crystal; symmetry; system; theory; theoretical bandgap energy [eV]; expt.
Rh2MnIn; P4/mmm; spins up-up-down; optPBE-vdW; 0.00; -
Fe6ZrGe4; R-3m; spins parallel; PBEsol; 0.00; -
Ir8Te5S7; P1; +2.4% biaxial strain in the (001) plane; PBE0-1/3; 1.61; -
cadmium oxide (CdO); Fm-3m; +1.6% biaxial strain in the (001) plane, other dimensions held; optB86b-vdW; 0.00; unstrained CdO (Fm-3m): optical gap 2.3 eV (direct)
Co2InAg3Cu4; Amm2; -; PBEsol; 0.00; -
CaMg5Se6; C2/m; +1.6% biaxial strain in the (100) plane, other dimensions held; HSE06; 2.89; -
Pb3V2O7; I4/mmm; -; SOGGA11; 0.00; -
C12H16CdN2S8; C2/m; -; rVV10; 1.27; -
Be2Zn5S7; R3m; -; MS1; 3.13; -
ZrNbSe3Te; Pm; -1.5% biaxial strain in the (001) plane; HSE06; 0.00; -
YSiGe; P6/mmm; -; PBEsol; 0.00; -
carbon ditelluride (CTe2); P4_2/mnm; -; r²SCAN+D3(BJ); 0.89; -